Mo1 Si2 (I4/mmm), freestanding 1.19 nm thick membrane with (101) surface orientation, made, 12 atomic layers thick, terminated on each side by Si 0.99 Å above the next Mo plane before relaxation, ordered top-side Cl adsorption at 7.4×10¹⁴ atoms/cm² by r2SCAN meta-GGA (remark: not checked against measurements; the adsorbed atoms are so close that they probably repel and overlap) -> chlorine adsorption energy ΔE_ads per adatom (referenced to ½ Cl₂, negative if favorable, without zero-point correction) -2.44 eV